Simulation summary

crystal	space group	case	theory	average outward relaxation of the first-neighbor shell around the defect [Å]	displacement d_max of the most displaced host atom [Å]
ordered GaSe0.875S0.125	#1	neutral missing Ga atom (site 1 of 8), 32-site supercell	PBE+D3(BJ)	-0.297	1.335
TaNbC	P3m1	neutral C vacancy, 27-atom cell	DFT-PBEsol	0.044	0.048
Hf5C3N2	#166	neutral missing C atom (site 2 of 2), 30-site supercell	DFT-r2SCAN	0.102	0.102
MgO	Fm-3m	neutral O vacancy, 54-atom cell	DFT-r2SCAN	0.012	0.012